Computed values

## Mg$_2$GeSe$_4$ in No. 227
CAM-B3LYP results
volume per atom: 22.8 A^3/atom

## Sn$_4$Te$_5$ in No. 164
r2SCAN+rVV10 results
unit cell dimension a: 4.346 Å
unit cell dimension c: 17.53 Å

## Al$_6$BP$_7$ in No. 160, neutral P vacancy (site 6 of 7), 42-atom supercell
LDA results
remark: doubtful: the moment doesn't fit the electron count, so bands are partly filled on this k-mesh
total spin moment per cell: 0.833 μ_B
largest atomic spin magnetic moment: 0.358 μ_B

## ZrCo4P2 in P42/mnm
BEEF-vdW results
electronic density of states near the Fermi level (within about 0.4 eV): 1.043 states/eV per atom
degree of spin polarisation around E$_F$: -12.64 %
largest atomic spin magnetic moment: 0.395 μ_B

## Y2Cu4AlGe3 in P-4m2, In substituting for Al, 1 in 4
HISS results
electronic density of states near the Fermi level (within about 0.4 eV): 0.246 states/eV per atom

## Ta$_5$W$_4$Ru in No. 123
PBEsol results
volume per atom: 16.3 A^3/atom

## B$_5$N$_2$P$_2$As in No. 119
PBEsol results
Hill-averaged shear modulus G$_H$: 180.2 GPa
modulus of elasticity (Hill average): 418.2 GPa
c$_{11}$: 454.7 GPa
c$_{12}$: 40.52 GPa
c$_{13}$: 106.7 GPa

## Al5As3Sb2 in Imm2
PBEsol results
remark: doubtful
static dielectric constant: 12.6

## Hf3NbC2Si2 in P3m1
HSE06 results
electronic density of states near the Fermi level (within about 0.2 eV): 0.392 states/eV per atom

## RbCaH$_2$F in No. 123, Ba at the Rb position, sublattice concentration 1/6
r²SCAN results
remark: doubtful
total spin moment per cell: 0.331 μ_B
largest atomic spin magnetic moment: 0.012 μ_B

## MgHgO2 in C2/c
MACE-MPA-0 (machine-learned potential) results
enthalpy of formation: -1.58 eV/atom

## K2NaMnCl6 in I4/m, neutral K interstitial, 30-atom cell
DD-PBE0 results
theoretical largest eigenvalue gap in the neighborhood of the Fermi level: 1.495 eV
theoretical highest occupied to lowest unoccupied eigenvalue gap: 0.595 eV
total spin moment per cell: 13 μ_B
largest atomic spin magnetic moment: 4.491 μ_B

## ZrMoSi(100) surface in No. 62, 10.4 Å thick layer
HISS results
electronic density of states near the Fermi level (within about 0.2 eV): 0.444 states/eV per atom

## Ba3ScZr2O9 in P-3m1, K substituting for Ba (site 2 of 2), 1 in 6
TM results
electronic density of states near the Fermi level (within about 0.4 eV): 0.677 states/eV per atom

## HfVF$_6$ in No. 225, neutral F vacancy, 32-atom supercell
TM results
theoretical largest eigenvalue gap in the neighborhood of the Fermi level: 0.620 eV
theoretical highest occupied to lowest unoccupied eigenvalue gap: 0.620 eV

## Ti5WZn2 in I4/mmm, (100) surface, 9.0 Å film
PET-MAD-S 1.6 (machine-learned potential) results
specific surface energy: 2.09 J/m²

## InMnGaF6 in P312, (11-20) surface, 8.1 Å film
HSE06 results
largest atomic spin magnetic moment: 4.459 μ_B

## MgCd$_2$SeTe$_2$ in No. 44, Ga at the Cd position (next to 2 Se and 2 Te), sublattice concentration 1/10
PBEsol results
ΔE$_{sub}$: 0.94 eV

## hexagonal Gd2O3 in P-3m1, Se substituting for O (4-fold site), 1 in 18
HSE06 results
theoretical largest eigenvalue gap in the neighborhood of the Fermi level: 4.164 eV
theoretical highest occupied to lowest unoccupied eigenvalue gap: 4.164 eV
total spin moment per cell: 84 μ_B
largest atomic spin magnetic moment: 6.948 μ_B
observed: undoped Gd2O3 (Ia-3): band gap = 5.3 eV (approximate)

## La$_3$CdO$_4$ in No. 221, P at the O position (next to 6 La), x_P = 12.5%
PBEsol results
electronic density of states near the Fermi level (within about 0.4 eV): 0.348 states/eV per atom

## FeCr2S4 in C2/m
r²SCAN results
electronic density of states near the Fermi level (within about 0.2 eV): 0.598 states/eV per atom

## MnRh$_5$Cu$_2$ in No. 139, neutral Mn vacancy, 32-atom cell, μ$_i$ = μ$_i$(pure element)
r2SCAN+rVV10 results
defect formation enthalpy ΔH$_f$: 3.04 eV

## ScAl$_3$Ge$_2$Se$_2$ in No. 139
PBEsol results
polycrystalline transverse sound velocity: 2.604 km s⁻¹
Θ$_D$ (elastic): 322.9 K
highest Γ-point phonon frequency of the simulation cell: 268.8 1/cm

## Zr$_2$Se$_3$Te in No. 12
MS-B86bl results
electronic density of states near the Fermi level (within about 0.4 eV): 0.160 states/eV per atom